DFT results

| Crystal | System | Theory | Remark | Log10 of the rate of crossing the barrier in s⁻¹ (from the gas at 1 Torr, per free site, 25 °C) | Log10 of the rate of crossing the barrier in s⁻¹ (from the gas at 1 Torr, per free site, 250 °C) | Log10 of the rate of crossing the barrier in s⁻¹ (from the gas at 1 Torr, per free site, 600 °C) |
|---|---|---|---|---|---|---|
| Si(100)(2×1)-H, one H atop each dimer atom | etch step (*Si)2(*SiH)SiH + HBr(g) → (*Si)2SiHBr + *SiH2 (HBr breaking the Si-Si dimer bond), 1.18 nm² cell | transition-state theory on RPBE//r2SCAN+rVV10 | r2SCAN+rVV10 missed its lab check on barriers | -21.2 | -10.8 | -5.1 |